Within r²SCAN+rVV10, Sn$_7$Ge$_{24}$TcTe$_{32}$ (space group R3m) is found to have a shear modulus G of 24 GPa and a tensile modulus of 59 GPa. AgZn$_2$AlTe$_4$ (space group Pmn2$_1$) was studied in r2SCAN meta-GGA, where its shear modulus G equals 21 GPa and its tensile modulus equals 55 GPa. CrSb$_2$O$_6$ (space group C2/c) was studied in r²SCAN+U, with faces that a learned potential relaxed and DFT didn't, where its E$_f$ (5 nm NP, from slabs relaxed by MLIP, not DFT) equals -1.711 eV per atom. (AsF$_5$)$_{15}$(COF$_4$) (space group Pm) was studied in rev-vdW-DF2, where its volumetric mass density equals 3.01 g/cm³ and its energy relative to competing phases equals 21 meV/atom. Within r2SCAN meta-GGA, the (10-14) face of CoPd (space group R-3m) is found to have a surface energy σ of 1.47 J/m². BaPr$_2$Sc$_2$O$_7$ (space group P4$_2$/mnm) was studied in r²SCAN+rVV10, where its enthalpy of formation equals -3.72 eV per atom. Within HSE06 hybrid DFT, rubidium hydroxide (space group Cmc2$_1$) is found to have a computed energy gap of 5.32 eV. LiLaSiO4 (space group Pnma) was studied in r2SCAN meta-GGA, where its computed direct gap E$_g$^dir equals 5.17 eV. Within r2SCAN meta-GGA, neutral V$_{Pd}$ in Sr$_6$LaPd$_{17}$ (space group R3m) (Pd-rich) is found to have a ΔE$_f$ of 0.00 eV. Ca$_3$Mg$_{21}$Mn$_4$O$_{32}$ (space group Cmmm) was studied in HSE06 hybrid DFT, where its enthalpy of formation equals -2.60 eV per atom. KMnSiO$_2$F$_4$ (space group P-1) was studied in r²SCAN+U, where its shear modulus G equals 11 GPa and its tensile modulus equals 30 GPa. Within r²SCAN+U, Ca$_8$PbCu$_7$F$_{32}$ (space group P1) is found to have a shear modulus G of 33 GPa and a tensile modulus of 87 GPa. Within r²SCAN+D4, Li$_2$YBiTe (space group P-3m1) is found to have a net magnetization of 0.00 μ_B/atom. Within r2SCAN meta-GGA, InV$_3$O$_9$ (space group C2/c) is found to have a net magnetization of 0.00 μ_B/atom. Fe$_2$PN$_3$ (space group Cmc2$_1$) was studied in r2SCAN meta-GGA, where its largest atomic magnetic moment equals 3.00 μB, its saturation magnetization equals 0.00 T and its energy gain of the FM state over the most stable alternative spin configuration equals -130 meV per magnetic atom. Within r²SCAN+rVV10, Ba$_3$BiO (space group Pm-3m) is found to have a B$_0$ of 43 GPa.